{"compound": "Mn2FeGa", "space_group": "F-43m", "system": "-1% biaxial strain in the (001) plane", "method": "DFT (r2SCAN)", "volume [Å³/atom]": 12.4}
{"compound": "GaInS₃", "space_group": "No. 36", "system": "-0.75% biaxial strain in the (010) plane", "method": "r2SCAN+D3(BJ)", "volume [Å³/atom]": 22.1}
{"compound": "WTi₃", "space_group": "No. 71", "method": "r2SCAN+D3(BJ)-ATM", "volume [Å³/atom]": 16.5}
{"compound": "BaTiP2O8", "space_group": "P-3m1", "method": "DFT (PBEsol)", "volume [Å³/atom]": 14.0}